First-principles data

Compound	Symmetry	Method	Remark	E_form [eV atom⁻¹]	experiment
AuNiMn2Sb2	R3m	revPBE	doubtful: it includes the strain energy of another functional's geometry	-0.10	-
HfSi4CGe4	R3m	LDA+SOC	doubtful: it includes the strain energy of another functional's geometry	0.29	-
Ta2CSi	R-3m	GGA-PBEsol	-	-0.44	-
NbFeBa2O6	P4/mmm	GGA-PBE	not the ground state; doubtful: it includes the strain energy of another functional's geometry	-2.62	-
Y2PTe2S	P-3m1	GGA-PBE	-	-0.85	-
Ni4SiGe3	R3	PET-OMat-S (machine-learned potential)	-	-0.21	-
Si4C3Ge	Amm2	MACE-MPA-0 (machine-learned potential)	-	0.16	-
ReMo2TaS8	P3m1	PBE+D3(BJ)	-	-0.90	-
SnTiCa2O6	Pmm2	GGA-PBE	doubtful: it includes the strain energy of another functional's geometry	-2.57	-
GaFe6MgGe5	P-6m2	GGA-PBE	-	-0.17	-
Cu4Ag2PtNi	P4/mmm	GGA-PBE	doubtful: it includes the strain energy of another functional's geometry	0.07	-
Nb2WCN2	P-6m2	MACE-MPA-0 (machine-learned potential)	-	-0.53	-
Au3InBi	P2/m	SevenNet-l3i5 (machine-learned potential)	-	-0.09	-
VNbO5	Pm	LDA	doubtful: it includes the strain energy of another functional's geometry	-2.73	-
Zn4Pd13Gd6	Im-3m	PBE+U	-	-0.80	-
Ru2IrTiSi4	Pm	GGA-PBEsol	-	-0.56	-
AlTa	P-6m2	GGA-PBE	-	-0.19	AlTa (phase not stated): formation enthalpy -19.2 kcal/mol, or -0.416 eV/atom (298 K)
YInO3	P3m1	GGA-PBEsol	-	-2.57	-
Eu2NiSi12	P4/nbm	PBE+U	-	-0.02	-
ordered GaP0.5As0.5	Pm	PET-OMat-S (machine-learned potential)	-	-0.37	-
ordered Zr0.5Hf0.5S2	R-3m	AM05	doubtful: it includes the strain energy of another functional's geometry	-1.23	-
TaVN2	P-6	PET-OMAD-S (machine-learned potential)	-	-1.19	-
HgTi2N2	P4mm	rSCAN	doubtful: it includes the strain energy of another functional's geometry	-0.99	-
TlMo6Te8	R-3	SCAN	doubtful: it includes the strain energy of another functional's geometry	-0.25	-